Computed values

triclinic Mg₄TeSeS₁₀ (No. 2), at p = 3 GPa by HSE06 => calculated energy gap 0.00 eV
trigonal ZrP₂O₆H₂ (No. 164) by HSE06+D3 => calculated energy gap 6.17 eV
monoclinic C₂H₁₂Ga₂N₂ (No. 14), at p = 2 GPa by HSE12s => calculated energy gap 5.96 eV
IrCu4Ag4 (I4/mmm) by HISS => calculated energy gap 0.00 eV
tetragonal BiPd₁₂Y₂Sb (No. 139) by LDA => calculated energy gap 0.00 eV
monoclinic Zn₂Ni₄Y₃ (No. 12), lattice parameters set to Sc₃Ni₄Zn₂ values by AM05 => calculated energy gap 0.00 eV
AsCl5 (P63/mmc) by r²SCAN+D3(BJ) => calculated energy gap 1.38 eV
monoclinic AuOF (No. 12) by LDA => calculated energy gap 0.00 eV
monoclinic Sn₂Au₂Ag₂SrBaSe₈ (No. 3), +2% (001) biaxial strain by revM11 => calculated energy gap 5.27 eV
monoclinic Rb₄ZnCdGeSn (No. 8), lattice parameters set to Rb₄ZnCdPbSn values by r²SCANh => calculated energy gap 0.76 eV
CsCl-type FeCo, +4.5% (110) biaxial strain by PBEsol+DMFT => calculated energy gap 0.00 eV [experimental value: unstrained FeCo (phase not stated): band gap 0 eV (metallic, no gap)]
ZrRh6Ga (P4/mmm) by r²SCAN-L => calculated energy gap 0.00 eV
tetragonal ZnLiRbS₂ (No. 119) by PBEsol0 => calculated energy gap 4.39 eV
tetragonal Co₇Fe₂Mn₅ (No. 123) by GGA-PBEsol => calculated energy gap 0.00 eV
Y3Rh2PtIn3 (P-62m) by TPSS => calculated energy gap 0.00 eV
monoclinic In₆GaAlN₆P₂ (No. 8) by SG4 => calculated energy gap 0.00 eV